DFT results

ScNiRu(101) in Imma, No. 74, ISPIN = 1 by DFT (r2SCAN) → surface formation energy 2.17 J/m^2
MgAg2In in Fm-3m, No. 225 by DFT (r2SCAN) → total magnetic moment per atom 0.00 μ_B/atom
K2TiO3 in Cmcm, (101) surface by DFT (r2SCAN) → surface formation energy 0.56 J/m^2
Sc8Al4C3N in R-3m, No. 166, ISPIN = 1 by DFT (r2SCAN) → mean atomic volume 17.1 Å³/atom